DFT results

Ir (Fm-3m), cleavage along the (110) plane, cut between atomic planes 1.36 Å apart by r²SCAN (remark: r2SCAN probably overstates the clean faces' magnetism) => unrelaxed separation energy at an opening displacement of 1.05 Å 3.585 J m-2, unrelaxed separation energy at an opening displacement of 1.4 Å 4.631 J m-2, unrelaxed separation energy at an opening displacement of 1.9 Å 5.646 J m-2, unrelaxed separation energy at an opening displacement of 2.6 Å 6.364 J m-2, unrelaxed separation energy at an opening displacement of 3.6 Å 6.687 J m-2, decohesion energy for complete rigid separation 6.777 J m-2
Cu (Fm-3m), cleavage along a (111) plane doped with Ru at Cu sites, 6.03 Ru per nm² or 1 per 3 primitive cells of the plane, neutral cell, cut between atomic planes 2.06 Å apart by r²SCAN => decohesion energy for complete rigid separation 3.298 J m-2
Mo (Im-3m), decohesion at a (100) layer of interstitial boron atoms, 2.52 B per nm² or 1 per 4 primitive cells of the plane, neutral cell, cut between atomic planes 1.58 Å apart by r²SCAN (remark: r2SCAN probably overstates the clean faces' magnetism) => unrelaxed separation energy at an opening displacement of 2.2 Å 5.889 J m-2, decohesion energy for complete rigid separation 6.888 J m-2